Relaxed structures from a DFT study of interstitial Cu at the P core of the Lomer edge dislocation in InP (F-43m)

They can include metastable forms and reference structures, such as a clean host or a free molecule. Learned potentials proposed many of the starting structures, and made any amorphous part.

The defect in the dipole's cell (CuIn280P280, charge +2, net moment 1 μB), relaxed in r2SCAN:
561
Lattice="20.6708 -20.9767 -2.0937 20.6722 20.9767 2.0832 0 0 16.707" pbc="T T T"
In 20.711 -18.765 -0.006
P 22.869 -17.26 -0.006
P 18.736 -17.214 -0.005
In 21.269 -12.779 -0.005
In 25.407 -12.807 -0.005
In 17.215 -12.656 -0.004
In 13.141 -12.45 -0.007
P 23.355 -11.268 -0.004
P 27.561 -11.347 -0.005
P 19.287 -11.206 -0.003
P 11.03 -11.1 -0.005
P 15.244 -11.099 -0.009
In 8.943 -6.94 -0.009
In 13.105 -6.941 -0.008
In 17.182 -6.845 0.007
In 21.226 -6.762 -0.002
In 25.381 -6.746 -0.003
In 29.597 -6.651 -0.007
In 33.815 -6.648 -0.008
P 11.026 -5.573 -0.03
P 6.942 -5.434 -0.003
P 15.109 -5.433 0
P 19.135 -5.255 0.037
P 23.251 -5.238 0.007
P 27.426 -5.176 -0.005
P 35.98 -5.173 -0.009
P 31.703 -5.058 -0.008
In 9.645 -1.206 -0.04
In 12.38 -1.199 -0.037
In 1.57 -0.767 -0.003
In 5.718 -0.844 -0.009
In 16.294 -0.827 0.007
In 20.445 -0.731 0.014
In 24.695 -0.737 -0.004
In 38.706 -0.736 -0.01
In 28.978 -0.647 -0.007
In 34.426 -0.648 -0.008
P 9.103 -2.611 2.033
P 12.941 -2.607 2.031
P 20.243 -20.209 2.083
In 23.131 -15.786 2.082
In 19.009 -15.749 2.083
P 21.117 -14.253 2.082
P 25.289 -14.315 2.082
P 17.124 -14.086 2.084
In 19.302 -9.764 2.085
In 23.375 -9.767 2.084
In 27.56 -9.798 2.083
In 11.025 -9.703 2.084
In 15.223 -9.71 2.087
P 8.926 -8.334 2.084
P 13.128 -8.336 2.083
P 17.273 -8.263 2.09
P 25.459 -8.259 2.086
P 21.32 -8.228 2.088
P 29.628 -8.203 2.082
In 11.022 -4.2 2.061
In 7.046 -4.025 2.088
In 14.992 -4.021 2.091
In 18.889 -3.758 2.102
In 23.022 -3.737 2.084
In 27.273 -3.661 2.082
In 36.134 -3.661 2.08
In 31.705 -3.509 2.081
P 5.264 -2.271 2.087
P 16.776 -2.266 2.088
P 20.872 -2.219 2.075
P 25.048 -2.206 2.083
P 38.349 -2.206 2.079
P 29.37 -2.114 2.082
P 34.031 -2.115 2.08
In 8.525 2.016 2.075
In 13.51 2.027 2.078
In 4.222 2.186 2.083
In 17.822 2.201 2.087
In 22.009 2.213 2.08
In 37.29 2.248 2.078
In 26.109 2.251 2.083
In 29.924 2.76 2.081
In 33.475 2.756 2.08
P 11.023 3.228 2.082
P 6.476 3.607 2.09
P 15.568 3.611 2.089
P 19.853 3.719 2.083
P 23.986 3.759 2.08
P 27.815 4.07 2.081
P 35.583 4.068 2.08
P 31.701 4.472 2.079
In 8.953 8.017 2.086
In 13.105 8.024 2.086
In 17.323 8.18 2.086
In 21.459 8.206 2.085
In 25.512 8.327 2.085
In 29.59 8.525 2.08
P 11.027 9.614 2.086
P 15.167 9.634 2.086
P 19.374 9.715 2.085
P 23.44 9.775 2.083
P 27.489 9.873 2.082
In 25.53 14.143 2.083
In 17.366 14.243 2.085
In 21.519 14.236 2.083
P 23.597 15.749 2.083
P 19.487 15.753 2.084
In 20.71 -18.764 4.172
P 22.868 -17.26 4.17
P 18.736 -17.212 4.171
In 21.269 -12.78 4.171
In 25.406 -12.807 4.17
In 17.215 -12.657 4.172
In 13.135 -12.458 4.173
P 23.354 -11.269 4.17
P 27.561 -11.348 4.17
P 19.288 -11.208 4.172
P 11.027 -11.102 4.174
P 15.237 -11.11 4.173
In 8.948 -6.939 4.175
In 13.098 -6.941 4.173
In 17.188 -6.838 4.172
In 21.209 -6.745 4.171
In 25.366 -6.735 4.17
In 29.592 -6.648 4.169
In 33.813 -6.648 4.168
P 11.025 -5.557 4.174
P 6.944 -5.437 4.174
P 15.104 -5.437 4.173
P 19.124 -5.233 4.172
P 23.237 -5.223 4.171
P 27.42 -5.173 4.17
P 35.979 -5.173 4.168
P 31.7 -5.058 4.169
In 9.536 -1.37 4.176
In 12.499 -1.368 4.175
In 1.578 -0.767 4.176
In 5.729 -0.84 4.176
In 16.304 -0.828 4.173
In 20.468 -0.758 4.172
In 24.689 -0.732 4.171
In 38.71 -0.736 4.167
In 28.976 -0.646 4.17
In 34.427 -0.647 4.168
P 7.995 0.609 4.175
P 14.044 0.613 4.173
P 3.769 0.746 4.176
P 18.274 0.747 4.172
P 22.478 0.767 4.171
P 26.702 0.828 4.171
P 36.696 0.827 4.167
P 30.582 1.378 4.169
P 32.816 1.376 4.169
In 11.025 4.825 4.174
In 6.664 5.107 4.175
In 15.387 5.116 4.173
In 19.594 5.198 4.172
In 23.713 5.227 4.171
In 27.702 5.505 4.169
In 35.696 5.502 4.168
In 31.701 5.825 4.167
P 8.926 6.451 4.175
P 13.126 6.454 4.173
P 17.436 6.665 4.172
P 21.609 6.725 4.171
P 25.599 6.888 4.17
P 29.595 7.133 4.168
P 33.807 7.135 4.165
In 11.031 11.177 4.175
In 15.174 11.186 4.173
In 19.357 11.219 4.172
In 23.424 11.223 4.171
In 27.499 11.274 4.17
P 17.272 12.724 4.173
P 25.452 12.723 4.17
P 13.101 12.775 4.174
P 21.408 12.758 4.171
In 19.707 17.238 4.172
In 23.821 17.21 4.17
P 21.845 18.758 4.171
In 18.889 -3.758 6.242
P 20.235 -20.208 6.26
In 23.13 -15.786 6.259
In 19.009 -15.749 6.26
P 21.116 -14.252 6.259
P 25.289 -14.316 6.256
P 17.124 -14.086 6.261
In 19.302 -9.764 6.258
In 23.375 -9.768 6.256
In 27.56 -9.798 6.256
In 11.025 -9.704 6.263
In 15.223 -9.71 6.259
P 8.925 -8.334 6.265
P 13.128 -8.336 6.263
P 17.273 -8.263 6.255
P 25.459 -8.259 6.254
P 21.32 -8.228 6.254
P 29.628 -8.203 6.256
In 11.022 -4.199 6.287
In 7.045 -4.025 6.261
In 14.992 -4.021 6.255
In 23.022 -3.737 6.258
In 27.273 -3.662 6.257
In 36.134 -3.662 6.256
In 31.705 -3.509 6.257
P 9.101 -2.612 6.317
P 12.941 -2.607 6.319
P 5.264 -2.272 6.263
P 16.776 -2.267 6.257
P 20.872 -2.219 6.268
P 25.048 -2.206 6.258
P 38.349 -2.206 6.255
P 29.37 -2.114 6.257
P 34.031 -2.115 6.256
In 8.525 2.016 6.275
In 13.51 2.028 6.268
In 4.221 2.186 6.269
In 17.822 2.201 6.257
In 22.01 2.213 6.262
In 37.29 2.249 6.255
In 26.11 2.251 6.258
In 29.925 2.762 6.257
In 33.475 2.757 6.257
P 11.023 3.228 6.266
P 6.476 3.607 6.259
P 15.569 3.611 6.256
P 19.854 3.718 6.26
P 23.987 3.76 6.262
P 27.815 4.071 6.258
P 35.583 4.069 6.256
P 31.702 4.474 6.257
In 8.953 8.017 6.264
In 13.104 8.024 6.261
In 17.323 8.18 6.259
In 21.458 8.206 6.257
In 25.511 8.326 6.255
In 29.589 8.523 6.257
P 11.027 9.614 6.262
P 15.167 9.634 6.261
P 19.374 9.715 6.26
P 23.439 9.775 6.258
P 27.488 9.872 6.257
In 25.527 14.141 6.258
In 17.366 14.243 6.261
In 21.519 14.235 6.26
P 23.598 15.75 6.259
P 19.487 15.753 6.26
In 20.708 -18.765 8.348
P 22.864 -17.259 8.348
P 18.734 -17.213 8.348
In 21.269 -12.779 8.348
In 25.407 -12.808 8.345
In 17.215 -12.656 8.349
P 23.355 -11.268 8.344
P 27.561 -11.347 8.344
P 19.287 -11.206 8.348
In 17.182 -6.845 8.338
In 21.226 -6.762 8.344
In 25.381 -6.746 8.342
In 29.597 -6.651 8.345
In 33.815 -6.649 8.345
P 15.109 -5.434 8.346
P 19.135 -5.256 8.306
P 23.251 -5.239 8.335
P 27.426 -5.176 8.344
P 35.98 -5.174 8.344
P 31.703 -5.059 8.345
In 16.294 -0.827 8.338
In 20.445 -0.731 8.329
In 24.695 -0.737 8.345
In 38.706 -0.736 8.344
In 28.978 -0.646 8.345
In 34.426 -0.647 8.344
P 26.703 0.828 8.347
P 36.693 0.828 8.343
P 30.582 1.379 8.345
P 32.815 1.376 8.345
In 15.384 5.119 8.341
In 19.594 5.205 8.343
In 23.719 5.24 8.342
In 27.704 5.506 8.346
In 35.696 5.502 8.345
In 31.702 5.825 8.347
P 13.125 6.456 8.349
P 17.434 6.667 8.346
P 21.61 6.73 8.346
P 25.606 6.896 8.345
P 29.596 7.134 8.347
P 33.807 7.135 8.348
In 15.174 11.186 8.349
In 19.358 11.219 8.348
In 23.424 11.221 8.346
In 27.498 11.272 8.346
P 17.272 12.723 8.349
P 25.452 12.722 8.346
P 13.101 12.775 8.35
P 21.408 12.757 8.348
In 19.707 17.238 8.349
In 23.821 17.209 8.348
P 21.845 18.758 8.348
In 13.141 -12.45 8.353
P 11.03 -11.1 8.353
P 15.244 -11.099 8.354
In 8.943 -6.94 8.358
In 13.104 -6.941 8.355
P 11.026 -5.572 8.378
P 6.941 -5.435 8.352
In 9.645 -1.204 8.388
In 12.378 -1.196 8.385
In 1.569 -0.767 8.355
In 5.717 -0.844 8.359
P 7.93 0.625 8.355
P 14.097 0.634 8.35
P 3.755 0.741 8.354
P 18.265 0.751 8.353
P 22.478 0.759 8.359
In 11.026 4.824 8.358
In 6.664 5.104 8.35
P 8.925 6.45 8.352
In 11.031 11.176 8.351
In 18.836 -3.764 10.321
P 20.234 -20.209 10.437
In 23.129 -15.785 10.436
In 19.009 -15.75 10.436
P 21.116 -14.252 10.436
P 25.286 -14.312 10.435
P 17.125 -14.087 10.437
In 19.305 -9.767 10.437
In 23.383 -9.774 10.434
In 27.564 -9.801 10.433
In 11.03 -9.699 10.441
In 15.237 -9.7 10.444
P 8.925 -8.337 10.446
P 13.137 -8.334 10.445
P 25.464 -8.263 10.432
P 17.29 -8.243 10.44
P 21.325 -8.234 10.431
P 29.631 -8.204 10.433
In 11.02 -4.135 10.445
In 7.055 -4.02 10.443
In 14.97 -4.014 10.429
In 23.071 -3.768 10.423
In 27.289 -3.668 10.434
In 36.133 -3.662 10.433
In 31.709 -3.51 10.434
P 9.071 -2.588 10.446
P 12.965 -2.577 10.444
P 5.254 -2.28 10.442
P 16.767 -2.262 10.425
P 25.067 -2.209 10.433
P 38.346 -2.207 10.432
P 29.378 -2.113 10.434
P 34.031 -2.115 10.433
In 8.505 2.018 10.445
In 13.528 2.028 10.443
In 4.215 2.184 10.443
In 17.813 2.227 10.423
In 22.018 2.242 10.423
In 37.289 2.248 10.432
In 26.112 2.252 10.434
In 29.925 2.761 10.434
In 33.476 2.756 10.434
P 11.024 3.218 10.44
P 6.463 3.615 10.44
P 15.57 3.631 10.435
P 19.855 3.729 10.435
P 23.999 3.776 10.432
P 27.817 4.072 10.435
P 35.583 4.069 10.433
P 31.702 4.472 10.435
In 8.952 8.017 10.44
In 13.106 8.024 10.438
In 17.323 8.18 10.435
In 21.459 8.207 10.435
In 25.512 8.328 10.434
In 29.591 8.525 10.435
P 11.027 9.613 10.438
P 15.167 9.635 10.437
P 19.374 9.715 10.436
P 23.44 9.776 10.435
P 27.49 9.874 10.435
In 25.529 14.142 10.434
In 17.366 14.243 10.437
In 21.519 14.234 10.436
P 23.597 15.748 10.436
P 19.486 15.752 10.437
P 20.911 -2.23 10.458
In 20.708 -18.765 12.524
P 22.864 -17.258 12.524
P 18.734 -17.212 12.525
In 21.271 -12.781 12.525
In 25.409 -12.809 12.525
In 17.218 -12.66 12.526
In 13.141 -12.452 12.527
P 23.356 -11.269 12.525
P 27.562 -11.348 12.523
P 19.289 -11.207 12.526
P 11.031 -11.101 12.528
P 15.247 -11.105 12.526
In 8.953 -6.925 12.528
In 13.102 -6.925 12.527
In 17.168 -6.83 12.526
In 21.224 -6.777 12.525
In 25.388 -6.753 12.523
In 29.601 -6.653 12.522
In 33.815 -6.649 12.522
P 11.029 -5.546 12.527
P 6.939 -5.439 12.528
P 15.111 -5.416 12.527
P 19.154 -5.206 12.525
P 23.253 -5.246 12.524
P 27.43 -5.178 12.523
P 35.98 -5.174 12.521
P 31.704 -5.059 12.522
Cu 20.406 -3.221 12.525
In 9.645 -1.221 12.525
In 12.382 -1.213 12.525
In 1.569 -0.767 12.53
In 5.72 -0.844 12.528
In 16.305 -0.839 12.526
In 24.708 -0.749 12.524
In 38.705 -0.736 12.52
In 20.449 -0.568 12.525
In 28.981 -0.647 12.523
In 34.426 -0.648 12.521
P 7.934 0.619 12.528
P 14.103 0.624 12.526
P 3.754 0.739 12.529
P 18.236 0.788 12.525
P 22.525 0.809 12.524
P 26.704 0.829 12.524
P 36.692 0.827 12.52
P 30.583 1.379 12.522
P 32.815 1.375 12.522
In 11.025 4.819 12.527
In 6.66 5.109 12.528
In 15.387 5.126 12.526
In 19.594 5.208 12.525
In 23.718 5.239 12.524
In 27.704 5.507 12.523
In 35.697 5.501 12.522
In 31.702 5.825 12.523
P 8.925 6.449 12.527
P 13.124 6.456 12.527
P 17.438 6.672 12.526
P 21.611 6.731 12.525
P 25.605 6.895 12.523
P 29.596 7.134 12.523
P 33.808 7.134 12.523
In 11.033 11.175 12.527
In 15.176 11.185 12.526
In 19.357 11.218 12.525
In 23.425 11.222 12.523
In 27.498 11.273 12.526
P 17.272 12.723 12.526
P 25.452 12.722 12.522
P 13.103 12.774 12.527
P 21.408 12.756 12.524
In 19.704 17.237 12.526
In 23.816 17.209 12.525
P 21.838 18.756 12.525
P 20.235 -20.209 14.613
In 23.131 -15.786 14.613
In 19.01 -15.75 14.614
P 21.117 -14.252 14.614
P 25.29 -14.315 14.614
P 17.126 -14.087 14.616
In 19.305 -9.767 14.615
In 23.382 -9.773 14.614
In 27.565 -9.801 14.613
In 11.03 -9.698 14.614
In 15.237 -9.7 14.609
P 8.925 -8.337 14.61
P 13.137 -8.334 14.609
P 25.464 -8.262 14.615
P 17.29 -8.243 14.613
P 21.325 -8.234 14.618
P 29.631 -8.204 14.612
In 11.02 -4.136 14.609
In 7.056 -4.019 14.613
In 14.969 -4.013 14.624
In 23.071 -3.769 14.626
In 27.289 -3.668 14.612
In 36.133 -3.662 14.61
In 31.709 -3.51 14.611
P 9.073 -2.587 14.607
P 12.964 -2.576 14.608
P 5.255 -2.28 14.615
P 16.767 -2.262 14.627
P 20.911 -2.23 14.592
P 25.067 -2.209 14.615
P 38.346 -2.207 14.609
P 29.377 -2.114 14.612
P 34.031 -2.115 14.61
In 8.505 2.017 14.611
In 13.528 2.028 14.61
In 4.215 2.184 14.616
In 17.812 2.228 14.628
In 22.018 2.243 14.626
In 37.289 2.248 14.609
In 26.112 2.252 14.614
In 29.925 2.761 14.611
In 33.476 2.756 14.611
P 11.024 3.217 14.614
P 6.464 3.615 14.616
P 15.569 3.631 14.617
P 19.855 3.729 14.615
P 23.999 3.777 14.617
P 27.817 4.072 14.611
P 35.583 4.068 14.61
P 31.702 4.473 14.611
In 8.953 8.016 14.615
In 13.106 8.024 14.615
In 17.323 8.18 14.617
In 21.459 8.208 14.614
In 25.51 8.326 14.613
In 29.591 8.525 14.611
P 11.028 9.613 14.616
P 15.168 9.635 14.615
P 19.374 9.715 14.615
P 23.44 9.777 14.613
P 27.488 9.87 14.612
In 25.529 14.141 14.612
In 17.366 14.242 14.615
In 21.518 14.234 14.613
P 23.595 15.746 14.613
P 19.485 15.752 14.614
In 18.836 -3.764 14.729
P 7.931 0.624 16.702
P 14.096 0.633 16.703
P 3.756 0.741 16.705
P 18.265 0.751 16.698
P 22.478 0.759 16.69
P 26.703 0.828 16.701
P 36.693 0.827 16.697
P 30.582 1.378 16.699
P 32.815 1.375 16.699
In 11.026 4.824 16.697
In 6.664 5.104 16.707
In 15.383 5.119 16.711
In 19.594 5.205 16.707
In 23.719 5.24 16.707
In 27.703 5.506 16.7
In 35.697 5.501 16.698
In 31.702 5.825 16.699
P 8.925 6.45 16.704
P 13.125 6.456 16.705
P 17.434 6.667 16.706
P 21.61 6.731 16.703
P 25.605 6.896 16.703
P 29.596 7.133 16.699
P 33.808 7.134 16.698
In 11.033 11.175 16.704
In 15.175 11.186 16.704
In 19.358 11.219 16.704
In 23.425 11.222 16.703
In 27.498 11.272 16.698
P 17.272 12.723 16.704
P 25.452 12.723 16.702
P 13.103 12.775 16.704
P 21.409 12.757 16.702
In 19.704 17.237 16.702
In 23.816 17.209 16.7
P 21.838 18.756 16.701
